Q: What does LDA give for Ni3Sn2Sb2 (Cm) (-1% biaxial strain in the (001) plane)?
A: The density of states within about 0.2 eV of the Fermi level is 0.391 states/eV per atom, the energy relative to the unstrained cell is 2.069 meV/atom and the mean in-plane stress, positive in tension is -1.894 GPa.